| Crystal | Case | Method | Intrinsic atomic orbital (IAO) charge of the B atom [e] | Total IAO partial charge on citrate [e] | IAO charge on the hydroxide ligand [e] | IAO charge on the most positive H [e] |
|---|---|---|---|---|---|---|
| monoanion [B(C6H5O7)(OH)]⁻ in water solution | tetrahedral, singlet, ligand bound by 1 alcohol O and 2 carboxyl O, protonated at carboxyl O; ligand, in any protonation state: citrate | ωB97M-V/SMD//B3LYP-D4 with no outer waters | 0.91 | -1.55 | -0.36 | 0.408 |